First-principles data

When LiAu6Cd (P4/mmm) is calculated with SevenNet-0 (machine-learned potential), the elastic constant C44 is 4.95 GPa.

We ran PET-MAD-S 1.6 (machine-learned potential) on cuprite cuprous oxide and found that its lowest optical phonon at the zone centre (negative if imaginary) is 65.30 cm⁻¹.

When Fe3Co (Imm2) is calculated with PBEsol (remark: doubtful), the density is 9.585 g/cm³, the mean distance to the nearest neighbour is 2.373 Å, the lattice constant a is 2.426 Å, the lattice constant b is 7.697 Å, the lattice constant c is 4.203 Å and the mean distance from the Fe site to its 12 nearest neighbours is 2.403 Å.

When AlLa₃C (Pm3̄m, No. 221) is calculated with LDA+SOC, the density of states within about 0.2 eV of the Fermi level is 0.809 states/eV per atom.

We ran PBE+D3(BJ) on SnPbAs₂ (R3m, No. 160) (pressurized to 2 GPa) and found that its lattice constant a is 4.089 Å, its lattice constant c is 25.88 Å, its density is 6.325 g/cm³, its mean distance to the nearest neighbour is 2.639 Å, its shortest distance from Pb to its first shell of neighbours is 2.754 Å and its longest distance from Pb to its first shell of neighbours is 2.754 Å.

When AlIn₂ScO₆ (R3, No. 146) ((0001) biaxial strain, ε = +1.2%) is calculated with PBEsol, the strain normal to the (0001) plane is -1.054 %.

When Co₃RuSi₈ (C2/m, No. 12) (pressurized to 4.5 GPa) is calculated with PBE, the volume is 13 Å³/atom.

When an atomically thin sheet of carbon (both in-plane lattice constants changed by -1%) is calculated with HSE06 (remark: doubtful: it includes the strain energy of another functional's geometry), the energy relative to the unstrained cell is 4.902 meV/atom.